Simulation summary

| formula | case | functional | remark | result |
|---|---|---|---|---|
| NiSi(001)/Si(001), H interstitial at the interface | 1.12·10¹⁴ at./cm² | r²SCAN | an idealized interface; this method failed its lab check | n-SBH shift relative to the undoped interface -0.01 eV |
| Pm-3m HoMg(110) on F-43m ScNiBi(110) | - | r2SCAN+rVV10 | this method failed a lab check: work of separation | W_sep 2.11 J/m^2 |
| tetragonal WB(001)/tetragonal HgCdTe2(001) [zincblende (100)] junction | - | r2SCAN+rVV10 | - | minimum interfacial distance 2.47 Å; interface dipole Δ 0.29 eV |
| cubic CoSi2(110)/orthorhombic Sb2S3(101) junction | - | r2SCAN+rVV10 | this method failed a lab check: work of separation | W_sep 1.42 J/m^2 |
| Y5Si3 on 6H-SiC(0001) | - | r²SCAN | - | interfacial energy per unit area (γ_int) 1.51 J/m^2 |
| Pnma Ni2Si(101) on P21/m ZrSe3(001) | - | r2SCAN+rVV10 | this method failed a lab check: work of separation | W_sep 1.18 J/m^2 |
| tetragonal Ti5Si4(101) on cubic BP(110) | - | r2SCAN+rVV10 with HSE06 band edges | this method failed a lab check: a barrier's change between two metals on one substrate | Schottky barrier height for electrons 0.99 eV; Schottky barrier height for holes 0.96 eV |
| PdGe deposited on AlGaSb2(110) | - | r2SCAN with HSE06 band edges | this method failed a lab check: a barrier's change between two contacts on one III–V crystal; this method failed a lab check: a barrier's change between two nitrides or other such compounds on Si or Ge | Schottky barrier height for electrons 0.54 eV; Schottky barrier height for holes 0.31 eV |